Si(100)-(2×1), with one F on each dimer atom, N atom (in C8H24N4Zr; bonded to 2 C and Zr; one of 2 alike) of reacted Zr(NMe2)4 (split into C4H12F2N2Zr (with F2 from the slab, with no bond to the surface) and 2 × C2H6N (on Si)), coverage 0.85 per nm² by PBEsol ΔSCF on r²SCAN+rVV10 geometries (remark: not checked against measurements; other products may be lower) → N 1s XPS chemical shift referenced to nitrogen bonded to 2 C and Zr in gaseous tetrakis(dimethylamido)zirconium(IV) 0.29 eV
pristine (1̄11) facet of m-HfO₂, N atom (bonded to 2 C and Ta; one of 3 alike) of intact adsorbed Ta(NMe2)5, coverage = 0.76/nm2 by HSE06 ΔSCF on r²SCAN+rVV10 geometries (remark: not checked against measurements; partly dissociated, with a bond stretched by over 18%) → nitrogen 1s core-level binding-energy shift relative to N bonded to 2 C and Ta in gaseous Ta[N(CH3)2]5, mean of 5 atoms of this kind 0.37 eV